Relaxed structures from a DFT study of an ordered monolayer of the alkene C9H10 (Ge-H* + R-CH=CH2 → Ge-CH2CH2R*, R = benzyl) on Ge(100)-(2×1), with one H on each dimer atom; 3.13 molecules per nm², 2 per cell

They can include metastable forms, forms that only their symmetry keeps from distorting, and reference structures, such as a clean host or a free molecule. Many lattices were held, and may come from another functional. Learned potentials proposed many of the starting structures, and made any amorphous part.

A free molecule (9 C and 10 H atoms), relaxed in rev-vdW-DF2:
19
pbc="F F F"
C -0.431 0.417 -3.234
C 0.393 0.425 -2.183
C 0.606 -0.735 -1.25
C 0.251 -0.379 0.181
C 1.243 -0.181 1.147
C 0.906 0.172 2.457
C -0.432 0.33 2.815
C -1.431 0.136 1.857
C -1.09 -0.212 0.551
H -0.555 1.294 -3.871
H -1.011 -0.472 -3.494
H 0.955 1.336 -1.943
H 1.663 -1.051 -1.287
H -0.002 -1.591 -1.59
H 2.294 -0.311 0.873
H 1.694 0.319 3.199
H -0.698 0.601 3.839
H -2.482 0.257 2.131
H -1.873 -0.354 -0.199

A free molecule (9 C and 10 H atoms), relaxed in rev-vdW-DF2:
19
pbc="F F F"
C -0.006 -1.343 -2.212
C 0.001 -0.032 -2.457
C 0.005 1.068 -1.423
C 0.003 0.59 0.006
C -1.202 0.35 0.679
C -1.207 -0.124 1.992
C -0.002 -0.366 2.653
C 1.206 -0.133 1.992
C 1.205 0.34 0.679
H -0.009 -1.738 -1.194
H -0.008 -2.067 -3.028
H 0.003 0.317 -3.497
H -0.872 1.718 -1.602
H 0.886 1.711 -1.601
H -2.149 0.537 0.163
H -2.156 -0.301 2.502
H -0.003 -0.732 3.681
H 2.154 -0.317 2.503
H 2.153 0.52 0.164

A slab (18 C, 28 Ge and 32 H atoms), relaxed in rev-vdW-DF2 with the first 16 atoms held:
78
Lattice="8.4851 -2.8284 0 5.6567 5.6567 0 0 0 36" pbc="T T F"
H 6.503 -1.982 1
H 7.639 -0.846 1
H 3.677 0.848 1.007
H 9.331 0.846 1
H 4.808 1.98 1.007
H 10.467 1.982 1
H 6.505 3.677 1.007
H 7.637 4.808 1.007
Ge 2.828 0 1.937
Ge 8.485 0 1.937
Ge 5.657 2.828 1.937
Ge 11.313 2.828 1.937
Ge 4.243 -1.414 3.352
Ge 1.414 1.414 3.352
Ge 7.071 1.414 3.352
Ge 4.243 4.243 3.352
Ge 8.465 -2.809 4.78
Ge 5.676 -0.019 4.788
Ge 11.294 0.019 4.78
Ge 8.504 2.81 4.788
Ge 4.238 1.418 6.147
Ge 7.067 4.247 6.147
Ge 7.075 -1.419 6.295
Ge 9.903 1.409 6.294
Ge 2.821 0.007 7.539
Ge 5.65 2.836 7.538
Ge 8.496 -0.012 7.774
Ge 11.325 2.814 7.774
Ge 4.164 -1.362 9.081
Ge 1.498 1.349 9.135
Ge 6.992 1.468 9.081
Ge 4.327 4.177 9.136
Ge 5.118 0.51 10.341
Ge 7.946 3.339 10.342
Ge 3.369 2.305 10.424
Ge 6.198 5.135 10.424
H 5.493 0.15 11.806
H 8.32 2.98 11.808
H 7.087 -1.545 12.231
H 8.691 -0.811 12.229
H 9.915 1.284 12.227
H 11.519 2.016 12.228
C 3.067 2.687 12.364
C 5.897 5.516 12.365
C 8.092 -1.619 12.687
C 10.918 1.208 12.685
H 1.234 -0.232 12.841
H 7.604 0.971 12.821
H 2.45 1.86 12.756
H 4.06 2.595 12.842
H 10.444 3.803 12.819
H 5.28 4.689 12.756
H 3.742 0.216 13.639
H 6.551 3.036 13.641
C 7.217 0.997 13.842
C 10.052 3.829 13.839
C 7.989 -1.411 14.203
C 10.812 1.417 14.201
C 3.787 -0.656 14.296
C 6.604 2.166 14.3
H 7.432 -2.261 14.641
H 9.009 -1.48 14.634
H 10.253 0.569 14.638
H 11.831 1.346 14.635
C 7.335 -0.127 14.667
C 10.16 2.703 14.663
C 3.272 -0.59 15.59
C 6.096 2.232 15.596
H 2.801 0.329 15.949
C 6.829 -0.043 15.973
C 9.647 2.787 15.966
H 5.621 3.149 15.956
C 6.215 1.12 16.435
C 9.037 3.953 16.427
H 6.893 -0.918 16.628
H 9.703 1.91 16.62
H 8.632 3.988 17.441
H 5.814 1.154 17.451

A slab (18 C, 28 Ge and 32 H atoms), relaxed in rev-vdW-DF2 with the first 16 atoms held:
78
Lattice="5.6567 -5.6567 0 5.6567 5.6567 0 0 0 36" pbc="T T F"
H 4.811 -3.675 1
H 6.503 -1.982 1
H 1.98 -0.848 1.007
H 7.639 -0.846 1
H 3.677 0.848 1.007
H 9.331 0.846 1
H 4.808 1.98 1.007
H 6.505 3.677 1.007
Ge 5.657 -2.828 1.937
Ge 2.828 0 1.937
Ge 8.485 0 1.937
Ge 5.657 2.828 1.937
Ge 4.243 -1.414 3.352
Ge 1.414 1.414 3.352
Ge 7.071 1.414 3.352
Ge 4.243 4.243 3.352
Ge 5.637 -5.636 4.794
Ge 2.848 -2.849 4.803
Ge 8.465 -2.807 4.793
Ge 5.676 -0.019 4.803
Ge 1.41 -1.409 6.173
Ge 4.237 1.421 6.173
Ge 4.249 -4.246 6.321
Ge 7.077 -1.417 6.321
Ge 2.821 0.009 7.579
Ge 5.648 2.839 7.579
Ge 5.671 -2.839 7.816
Ge 8.5 -0.011 7.816
Ge 4.185 -1.333 9.133
Ge 7.013 1.495 9.132
Ge 1.483 1.329 9.189
Ge 4.311 4.158 9.191
Ge 2.315 -2.289 10.412
Ge 5.143 0.54 10.412
Ge 3.351 2.287 10.497
Ge 6.181 5.116 10.498
H 2.686 -2.668 11.874
H 5.513 0.161 11.874
H 4.379 -4.251 12.312
H 6.468 -3.022 12.303
H 7.209 -1.422 12.312
H 9.299 -0.197 12.306
C 2.97 2.589 12.438
C 5.801 5.42 12.439
C 7.28 -2.429 12.764
H 0.973 0.38 12.829
C 10.109 0.4 12.765
H 3.8 3.202 12.829
H 4.683 -1.953 12.907
H 7.513 0.874 12.907
H 3.059 1.595 12.914
H 5.893 4.428 12.917
H 2.622 -0.895 13.732
H 5.451 1.93 13.729
C 4.663 -1.557 13.925
C 7.492 1.269 13.925
C 7.071 -2.33 14.281
C 9.902 0.5 14.282
C 3.497 -0.943 14.385
C 6.325 1.884 14.384
H 5.097 -4.606 14.723
H 7.133 -3.353 14.707
H 7.924 -1.782 14.722
C 5.791 -1.67 14.746
H 9.966 -0.522 14.711
C 8.62 1.158 14.747
C 3.437 -0.425 15.678
C 6.265 2.403 15.676
C 5.714 -1.155 16.049
H 2.521 0.051 16.04
C 8.542 1.676 16.048
H 5.348 2.879 16.037
C 4.553 -0.538 16.512
C 7.38 2.293 16.51
H 6.592 -1.213 16.7
H 9.42 1.62 16.699
H 4.523 -0.13 17.526
H 7.35 2.702 17.524

A slab (18 C, 28 Ge and 32 H atoms), relaxed in rev-vdW-DF2 with the first 16 atoms held:
78
Lattice="8.4851 -2.8284 0 5.6567 5.6567 0 0 0 36" pbc="T T F"
H 6.503 -1.982 1
H 7.639 -0.846 1
H 3.677 0.848 1.007
H 9.331 0.846 1
H 4.808 1.98 1.007
H 10.467 1.982 1
H 6.505 3.677 1.007
H 7.637 4.808 1.007
Ge 2.828 0 1.937
Ge 8.485 0 1.937
Ge 5.657 2.828 1.937
Ge 11.313 2.828 1.937
Ge 4.243 -1.414 3.352
Ge 1.414 1.414 3.352
Ge 7.071 1.414 3.352
Ge 4.243 4.243 3.352
Ge 8.462 -2.807 4.781
Ge 5.677 -0.021 4.787
Ge 11.297 0.018 4.782
Ge 8.506 2.81 4.786
Ge 4.244 1.416 6.148
Ge 7.068 4.25 6.14
Ge 7.077 -1.411 6.302
Ge 9.9 1.404 6.294
Ge 2.806 0.021 7.536
Ge 5.675 2.82 7.533
Ge 8.493 0 7.797
Ge 11.316 2.819 7.763
Ge 4.148 -1.351 9.058
Ge 7.011 1.493 9.129
Ge 4.331 4.163 9.087
Ge 1.499 1.359 9.161
Ge 5.115 0.493 10.335
Ge 3.396 2.323 10.422
Ge 7.994 3.359 10.424
Ge 6.176 5.119 10.394
H 5.416 0.057 11.801
H 5.718 5.47 11.844
H 9.541 2.275 12.11
H 7.302 1.119 12.335
C 8.6 2.836 12.259
C 3.188 2.722 12.372
H 11.241 0.9 12.502
H 2.662 0.652 12.721
H 9.781 -1.063 12.802
H 4.22 2.756 12.765
H 8.855 3.753 12.818
C 7.561 1.98 12.974
C 2.36 1.654 13.082
H 6.618 2.548 13.102
H 7.278 -1.031 13.428
H 7.155 4.873 13.915
H 8.964 0.898 14.213
C 6.694 -0.725 14.303
C 8.006 1.436 14.345
H 11.164 3.131 14.293
C 2.499 1.692 14.612
C 5.698 -1.57 14.79
C 6.724 5.257 14.843
C 6.971 0.502 14.928
H 3.522 1.36 14.878
H 10.903 -0.092 14.966
H 8.198 2.274 15.038
H 5.438 3.54 15.09
C 1.478 0.847 15.34
C 5.755 4.501 15.505
C 4.955 -1.203 15.917
C 6.234 0.848 16.068
H 9.823 3.799 16.296
C 9.377 -1.523 16.529
C 5.234 0.003 16.561
H 6.447 1.793 16.576
C 5.183 4.972 16.689
H 9.667 -0.544 16.923
C 8.415 -2.279 17.201
H 4.415 4.385 17.201
H 4.664 0.293 17.447
H 7.962 -1.89 18.116
